Computed values

| Compound | Symmetry | Case | Method | Remark | Result |
|---|---|---|---|---|---|
| ordered Mg₀.₅Cd₀.₅Se | P-4m2, tetragonal | - | r2SCAN+rVV10 | - | nearest neighbours (Mg–Se) 2.57 Å; nearest neighbours (Cd–Se) 2.64 Å |
| Bi(BF4)3 | P63/m | - | r²SCAN | - | strongest infrared line 889 cm-1; strongest infrared line's intensity 3131 km/mol; total infrared intensity 9182 km/mol; highest polar longitudinal frequency 1316 cm-1 |
| Ga2SeS2 | I41md | at 300 K | r2SCAN+rVV10 | - | frequency below which heat is carried (50%) 29 cm-1; frequency below which heat is carried (90%) 138 cm-1 |
| orthorhombic PbBr₂ | - | hole carriers | HSE06 + spin-orbit coupling | - | Seebeck coefficient at 600 K (doping 1e+18 per cm³) 820 μV/K; Seebeck coefficient at 600 K (doping 1e+19 per cm³) 622 μV/K; Seebeck coefficient at 600 K (doping 1e+20 per cm³) 423 μV/K; Seebeck coefficient at 600 K (doping 1e+21 per cm³) 224 μV/K |
| ThRhSb | F-43m | holes | HSE06 + spin-orbit coupling | - | highest power factor over relaxation time (300 K) 24 ×10¹⁰ W/(m K² s); highest power factor over relaxation time (600 K) 77 ×10¹⁰ W/(m K² s); highest power factor over relaxation time (900 K) 130 ×10¹⁰ W/(m K² s) |
| ZnMoN2 | P63mc | - | r2SCAN + spin-orbit coupling | The undoped crystal's own electrons and holes change the coefficient by 10 μV/K or more up to 10¹⁹ per cm³ at 300 K, up to 10²⁰ at 600 K and up to 10²⁰ at 900 K, and the second set's often at heavier doping and lower temperature too. Those values, of which some even have their sign reversed, hang on the gap, and on giving electrons and holes the same relaxation time. r2SCAN usually makes a gap too narrow. HSE06 gives these bands a gap of 0.53 eV | undoped conductivity over relaxation time (300 K) 0.63 ×10¹⁸ per Ω m s; undoped conductivity over relaxation time (600 K) 3.0 ×10¹⁸ per Ω m s; undoped conductivity over relaxation time (900 K) 6.6 ×10¹⁸ per Ω m s |
| Bi(SO₃)F | P2₁/m, monoclinic | hole carriers | r2SCAN + spin-orbit coupling | - | highest power factor over relaxation time (300 K) 13 ×10¹⁰ W/(m K² s); highest power factor over relaxation time (600 K) 25 ×10¹⁰ W/(m K² s); highest power factor over relaxation time (900 K) 31 ×10¹⁰ W/(m K² s) |
| SmRu₂B₂ | Fddd, orthorhombic | - | r²SCAN | - | resistivity rise at 300 K 0.39 % per K; resistivity at 77 K 8.2 μΩ cm; resistivity of 8nm wire along best of three axes at 300 K 61 μΩ cm; current weighted mean free path at 300 K 5.2 nm; Drude lifetime at 300 K 11 fs; electronic thermal conductivity by Wiedemann Franz at 300 K 14 W/(m K) |
| WMo₃Se₂S₆ | P-6m2, hexagonal | - | r²SCAN | signs depend on the cell's orientation | second-harmonic coefficient (d22) -1.88 pm/V |
| Sr₂CoHfO₆ | P4/mmm, tetragonal | - | r2SCAN+U | has imaginary modes | most imaginary phonon frequency -295 cm-1 |
| CuAlGeTe₄ | I-4, tetragonal | - | HSE06 + spin-orbit coupling | - | undoped conductivity over relaxation time (300 K) 1.5e-05 ×10¹⁸ per Ω m s; undoped conductivity over relaxation time (600 K) 0.011 ×10¹⁸ per Ω m s; undoped conductivity over relaxation time (900 K) 0.13 ×10¹⁸ per Ω m s |
| β-GaS | - | T/K = 300 | r2SCAN+rVV10 | - | median speed (heat carriers along the best direction) 2.2 km/s; median lifetime (heat carriers along the best direction) 44 ps |
| SrCu₂Te₂ | P-3m1, trigonal | - | r2SCAN+rVV10 | has imaginary modes | most imaginary phonon frequency -23 cm-1; highest phonon frequency 180 cm-1; highest longitudinal phonon frequency at gamma 173 cm-1 |
| Rb2SrCr2O8 | R-3m | electrons | HSE06 + spin-orbit coupling | - | highest power factor over relaxation time (300 K) 12 ×10¹⁰ W/(m K² s); highest power factor over relaxation time (600 K) 14 ×10¹⁰ W/(m K² s); highest power factor over relaxation time (900 K) 14 ×10¹⁰ W/(m K² s) |
| ordered TiGe₀.₅Si₀.₅ | P2₁/m, monoclinic | - | r²SCAN | - | mean linear thermal expansion (100 K) 4.2 ppm/K; mean linear thermal expansion (200 K) 7.8 ppm/K; mean linear thermal expansion (300 K) 9.1 ppm/K; mean linear thermal expansion (400 K) 9.6 ppm/K; mean linear thermal expansion (500 K) 9.9 ppm/K; mean linear thermal expansion (700 K) 10.2 ppm/K |
| Sc₃Cu₄Si₄ | Immm, orthorhombic | - | r²SCAN | - | phonon energy below which half of the resistivity at 77 K lies 16 meV |
| BaIn₂Te₄ | Cccm, orthorhombic | - | r2SCAN+rVV10 | - | volume 37.8 Å³/atom |
| ZnFeVO₄ | C2/m, monoclinic | - | r2SCAN+U and HSE06 | - | static dielectric constant 14.2 |
| Na3CaMg3AlF14 | R-3m | - | r²SCAN | - | electronic permittivity 1.92; ionic permittivity 5.22; refractive index 1.38; birefringence 0.006; reflectance below the gap 0.026; electronic polarisability 14.5 Å³ per formula unit |
| Sr₂CoTaO₆ | Fm-3m, cubic | - | r2SCAN+U | - | mean phonon frequency (Sr) 135 cm-1; mean phonon frequency (Co) 338 cm-1; mean phonon frequency (Ta) 192 cm-1; mean phonon frequency (O) 440 cm-1 |
| Pd₃V₂S₈ | P-3m1, trigonal | - | HSE06 + spin-orbit coupling | - | undoped conductivity over relaxation time (a, 900 K) 0.00021 ×10¹⁸ per Ω m s; undoped conductivity over relaxation time (c, 900 K) 0.00050 ×10¹⁸ per Ω m s |
| Lu₅NiPb₃ | P6₃/mcm, hexagonal | - | r²SCAN | - | percent change of axes for 1 percent of volume (a) 0.26; percent change of axes for 1 percent of volume (c) 0.48 |
| CaTi2SnO6 | Amm2 | at 300 K | r²SCAN | - | lattice thermal conductivity 5.2 W/(m K); isotopically pure lattice thermal conductivity 5.3 W/(m K); lattice thermal conductivity in 100 nm grains 3.9 W/(m K); lattice thermal diffusivity 2.1 mm²/s; isochoric heat capacity 2.52 MJ/(m³ K); heat capacity weighted anharmonic linewidth percent of frequency 2.5 |
| Ni₃PtSi₄ | P2₁/m, monoclinic | - | r²SCAN | - | highest mode slope 3.1 cm-1/GPa; highest mode Gruneisen parameter 1.32; least Gruneisen parameter of modes from 50 cm-1 1.2; bulk modulus 183 GPa |